| formula | case | method | remark | Q_Bader (mean) of added Br bound to 2 Hf [e] | mean Br-Hf bond length for added Br bonded to 2 Hf [Å] |
|---|---|---|---|---|---|
| rearranged, initially bare monoclinic HfO2(001) surface at an adsorbed HBr coverage of 5.7 nm⁻² | in-plane supercell area: 1.05 nm2 | r²SCAN+rVV10 | a rebuilt layer, which a real surface needn't reach | -0.66 | 2.856 |